Computed values

According to r²SCAN, an intermetallic TiNb<sub>4</sub>(111) slab in Fmmm, #69 (outermost layer Nb, subsurface Nb and Ti) has a work function of 3.9 eV.